Computed values

| compound | symmetry | theory | result | measured |
|---|---|---|---|---|
| Ba3NiTa2O9 | P-3m1, #164 | r2SCAN+U | shear elastic modulus 86.8 GPa; elastic modulus (E) 219 GPa; Poisson's coefficient ν 0.26; crystal density 7.95 g/cm^3; B 154 GPa; universal anisotropy index A^U 0.14 | density 8.017 g/cm³ (1:2 ordered hexagonal perovskite, theoretical density from lattice parameters) |
| ZrPdGa | P63/mmc, #194 | DFT-r2SCAN | perceptual lightness L* 78; CIELAB a* -2; b* (CIELAB color) 4; C* (CIELAB color) 4 | - |
| Tl3VSe2S2 | Fmm2, #42 | r2SCAN+rVV10 | EFG tensor eigenvalue V_zz for S -2.44 ×10²¹ V/m²; electric field gradient asymmetry η at the sulfur nucleus 0.41; absolute value of the nuclear quadrupole coupling constant of sulfur 4.09 MHz; highest pure quadrupole resonance frequency of sulfur 2.10 MHz | - |
| C12H16N2O4Se | C2, #5 | r2SCAN+rVV10 | EFG tensor eigenvalue V_zz for Se -0.52 ×10²¹ V/m²; electric field gradient asymmetry η at the selenium nucleus 0.86 | - |